Computed values

Within r²SCAN+SOC, a (10-11)-oriented surface of Ba<sub>4</sub>Zn<sub>2</sub>In [R-3m, rhombohedral] (14.6 Å thin film) is found to have a computed band gap of 0.00 eV.
Within B3PW91, Al4P3As [Amm2] is found to have a computed largest E<sub>g</sub> near the Fermi energy of 2.524 eV and a computed energy gap between occupied and unoccupied states of 2.524 eV.
A (010)-oriented surface of ordered LaGa<sub>0.5</sub>Al<sub>2.5</sub> [Amm2, orthorhombic] (16.5 Å thin film) was studied in HSEsol+SOC, where its vacuum work function equals 3.53 eV.
Within r²SCAN, a neutral vacancy on the Te sublattice (3-fold site) in BiTeO<sub>4</sub> [Cc, monoclinic] (24-atom supercell, referenced to the pure elements) (remark: doubtful) is found to have a defect formation energy of 6.38 eV.
Within optB88-vdW, NbBSe [R-3m, rhombohedral] (remark: doubtful) is found to have an electronic density of states near the Fermi level (within about 0.4 eV) of 0.203 states/eV per atom.
Within r²SCAN, Si substituting for Ga (site 1 of 2) in Cs3GaP2 [P21/c] (1 in 8) is found to have a substitution energy E<sub>sub</sub> of 0.53 eV.
Within PBEsol+DMFT, a nanosheet of MnV<sub>2</sub>S<sub>6</sub> [C2/m, monoclinic] (2 layers thick) is found to have a largest long-lived d-shell local moment in the paramagnetic state of 1.642 μB, a largest instantaneous d-shell magnetic moment of 2.389 μB and a quasiparticle mass enhancement of 2.123.
Within GGA-PBEsol, a Sb-on-Ge substitution (site 2 of 3) in Ca<sub>2</sub>Pt<sub>3</sub>PdGe<sub>4</sub> [C222, orthorhombic] (1/12 substitution) is found to have an electronic density of states near the Fermi level (within about 0.4 eV) of 0.477 states/eV per atom.
Within r²SCAN+rVV10, a neutral I vacancy in CsICl6 [R-3m] (32-atom cell) (remark: doubtful: the cell's symmetry or starting geometry may have kept it from a lower structure) is found to have a total magnetization of the cell of 5 μB and a highest spin magnetic moment among all atomic sites of 0.748 μB.
Within r²SCAN, neutral interstitial Zr in Ba<sub>3</sub>ZrTa<sub>2</sub>O<sub>9</sub> [P4/mmm, tetragonal] (30-site supercell) is found to have an electronic density of states near the Fermi level (within about 0.4 eV) of 0.249 states/eV per atom.
Cr<sub>3</sub>Pd [Pm-3n, cubic] was studied in PET-OMat-S (machine-learned potential), where its average volume per atom equals 13.3 Å^3/atom.
Within mTASK, a neutral vacancy on the O sublattice (site 2 of 4) in BaCaSn<sub>2</sub>O<sub>6</sub> [Pmn2<sub>1</sub>, orthorhombic] (40-site supercell) is found to have a computed largest E<sub>g</sub> near the Fermi energy of 1.673 eV and a computed energy gap between occupied and unoccupied states of 1.673 eV.